Calculated properties

PBEsol predicts that the (11-20) face of Ni4MgP2 in R-3m, rhombohedral (slab thickness = 7.5 Å) has a density of states within about 0.2 eV of the Fermi energy of 0.706 states/eV per atom. r2SCAN predicts that a (100)-oriented film of Al6Ni3PtCo2 (t_film ≈ 12 Å, surface ∥ parent {102}_tet, Cu replacing the outermost Co) has a density of states within about 0.2 eV of the Fermi energy of 0.375 states/eV per atom, a spin polarization near E_F of -3.43 % and a largest local magnetic moment (spin contribution) of 0.963 μ_B.